Crystal  Symmetry  Method  Result
tetragonal Ac4LaN5  #79  r2SCAN  shortest La–N bond length 2.39 angstrom; shortest Ac–N bond length 2.57 angstrom
trigonal F9Hg2PbRb3  #164  r2SCAN  shortest Hg–F bond length 2.26 angstrom; shortest Pb–F bond length 2.38 angstrom; shortest Rb–F bond length 2.99 angstrom
Ba3Ag2Zn4  C2/m  r2SCAN  d_NN(Zn–Zn) 2.62 angstrom; shortest Ag–Zn bond length 2.72 angstrom; shortest Ba–Zn bond length 3.47 angstrom
orthorhombic Ge2La5Sb2  #64  r²SCAN+rVV10  shortest La–Ge bond length 3.12 angstrom; shortest La–Sb bond length 3.26 angstrom
hexagonal Al3Ge2Sr3Zn  #189  r2SCAN  shortest Al–Ge bond length 2.87 angstrom; shortest Zn–Al bond length 2.87 angstrom; shortest Sr–Zn bond length 3.07 angstrom
monoclinic AgO8Se2Zn  #12  r2SCAN  shortest Se–O bond length 1.63 angstrom; shortest Zn–O bond length 2.00 angstrom; shortest Ag–O bond length 2.10 angstrom
tetragonal Ni5SeZn  #123  r2SCAN  shortest Ni–Se bond length 2.36 angstrom; d_NN(Ni–Ni) 2.50 angstrom; shortest Ni–Zn bond length 2.50 angstrom
rhombohedral CeMg2Ni9  #166  r2SCAN  d_NN(Ni–Ni) 2.38 angstrom; shortest Ce–Ni bond length 2.78 angstrom; shortest Mg–Ni bond length 2.79 angstrom
zinc-blende Ge0.5Si0.5  -  r2SCAN  shortest Ge–Si bond length 2.40 angstrom
K2MgCl3F  Immm  r2SCAN  shortest Mg–F bond length 1.97 angstrom; shortest Mg–Cl bond length 2.51 angstrom; shortest K–Cl bond length 3.12 angstrom
tetragonal NiPt9Sn2  #123  r2SCAN  shortest Ni–Pt bond length 2.73 angstrom; d_NN(Pt–Pt) 2.73 angstrom; shortest Pt–Sn bond length 2.81 angstrom
triclinic C17H16ClNO2  #2  r²SCAN+rVV10  shortest C–H bond length 1.08 angstrom; shortest C–O bond length 1.23 angstrom; shortest C–N bond length 1.27 angstrom; d_NN(C–C) 1.38 angstrom; shortest C–Cl bond length 1.74 angstrom
CoAm2(SO4)2(TeO3)2  P-1  r²SCAN+U  shortest S–O bond length 1.47 angstrom; shortest Te–O bond length 1.88 angstrom; shortest Co–O bond length 2.07 angstrom; shortest Am–O bond length 2.35 angstrom
orthorhombic AlAs2LiNa2  #64  r2SCAN  shortest Al–As bond length 2.49 angstrom; shortest Li–As bond length 2.59 angstrom; shortest Na–As bond length 3.01 angstrom
tetragonal MnPd3Zn12  #123  r2SCAN  d_NN(Zn–Zn) 2.67 angstrom; shortest Pd–Zn bond length 2.68 angstrom; shortest Mn–Zn bond length 2.69 angstrom
tetragonal Ga3La2MnPt4  #115  r2SCAN  shortest Pt–Ga bond length 2.53 angstrom; shortest Mn–Pt bond length 2.60 angstrom; shortest La–Pt bond length 3.22 angstrom
orthorhombic Ga8Rh3Sr3  #71  r2SCAN  shortest Rh–Ga bond length 2.52 angstrom; shortest Sr–Ga bond length 3.14 angstrom
trigonal HfSc3Zn8  #156  r2SCAN  d_NN(Zn–Zn) 2.53 angstrom; shortest Sc–Zn bond length 2.98 angstrom; shortest Hf–Zn bond length 3.00 angstrom
rhombohedral F12K2ScZn3  #166  r2SCAN  shortest Zn–F bond length 1.93 angstrom; shortest Sc–F bond length 2.01 angstrom; shortest K–F bond length 3.00 angstrom
Mg5In2Ga  I4/mmm  r2SCAN  shortest Mg–Ga bond length 3.04 angstrom; d_NN(Mg–Mg) 3.04 angstrom; shortest Mg–In bond length 3.14 angstrom
triclinic C11H9AgClN3S  #2  r²SCAN+rVV10  shortest C–H bond length 1.08 angstrom; shortest C–N bond length 1.29 angstrom; d_NN(C–C) 1.35 angstrom; shortest C–S bond length 1.74 angstrom; shortest Ag–C bond length 2.08 angstrom; shortest Ag–Cl bond length 2.41 angstrom
triclinic C19H11Cl2N3O2S  #2  r²SCAN+rVV10  shortest C–S bond length 1.75 angstrom
Zr2BrCl3  P-6m2  r²SCAN+rVV10  shortest Zr–Cl bond length 2.61 angstrom; shortest Zr–Br bond length 2.72 angstrom
tetragonal titanium disulfide (TiS2)  #87  r2SCAN  shortest Ti–S bond length 2.37 angstrom